DFT results

According to HSE06, a Sb-on-F antisite defect (Sb_F) in SrMgSbF in P4/nmm, #129 (remark: further charges may be stable) has a transition level above valence band (+2/0) of 0.66 eV, a transition level below conduction band (+2/0) of 1.03 eV, a transition level above valence band (0/-1) of 1.56 eV and a transition level below conduction band (0/-1) of 0.12 eV.